formula & symmetry & method & result \\
\hline
SrNi2Al3 & Cmcm & DFT (r2SCAN) & volume 17.3 Å³ per atom \\
Fe2TiO5 & Cmcm & r2SCAN+U & elastic constant (C11) 312 GPa; elastic constant (C12) 153 GPa; elastic constant (C13) 149 GPa; elastic constant (C22) 292 GPa; elastic constant (C23) 105 GPa; elastic constant (C33) 292 GPa \\
Al3Si2Tm2 & C2/m, monoclinic & DFT (r2SCAN) & states at the Fermi level 0.26 per eV per atom \\
CsRb2PuF6 & P21/c & DFT (r2SCAN) & nearest neighbours (Pu–F) 2.27 Å; nearest neighbours (Rb–F) 2.77 Å; nearest neighbours (Cs–F) 2.86 Å \\
Ca3Ge3Mo2O12 & Ia-3d, cubic & r2SCAN+U shifted to the HSE06 gap & direct absorption at 589 nm 0.00 per μm; efficiency of an ideal solar cell 0.5 μm thick by direct absorption 1.4 % \\
Cs2SeBr4 & I4/mmm & r2SCAN+rVV10 & distance to the next valence band 0.83 eV \\
La8ZnAl2 & Immm & DFT (r2SCAN) & states at the Fermi level 1.08 per eV per atom \\
Ag2Cl8Ni3 & C2/m, monoclinic & r2SCAN+U & net magnetic moment 0.00 μB per atom \\
Al3HfIr2NiTi2 & Amm2, orthorhombic & DFT (r2SCAN) & shear modulus 94.1 GPa; Young's modulus 240 GPa; Poisson ratio 0.28; density 9.63 g/cm³; hydrostatic bulk modulus 180 GPa; universal anisotropy index 0.12 \\
NiO6ReSr2 & I4/m, tetragonal & r2SCAN+U & interband ε2 (3 eV) 0.79; interband ε2 (5 eV) 3.2 \\
Rh6SiZn5 & Immm, orthorhombic & DFT (r2SCAN) & mean interband ε2 from 800 to 2500 nm 17 \\
SiTe3Tl3 & P-1, triclinic & r2SCAN+rVV10 & nearest neighbours (Si–Si) 2.34 Å; nearest neighbours (Si–Te) 2.50 Å; nearest neighbours (Tl–Te) 3.29 Å \\
F5HMg2Rb2 & P4/mmm, tetragonal & DFT (r2SCAN) & electron mass (in the ab plane) 0.85 m_e; electron mass (along c) 1.5 m_e \\
C8H12N2O4S2Zn & P2_1, monoclinic & r2SCAN+rVV10 shifted to the HSE06 gap & refractive index at 589 nm (at 43° from c) 1.71; refractive index at 589 nm (along b) 1.72; refractive index at 589 nm (at 39° from a) 1.79 \\
C20H20N6NiO10 & P-1, triclinic & hybrid DFT (HSE06) & calculated band gap 2.46 eV \\
GaPTa4 & P4/mcc, tetragonal & DFT (r2SCAN) & resistivity times mean free path along worst axis 27.0 ×10⁻¹⁶ Ω m² \\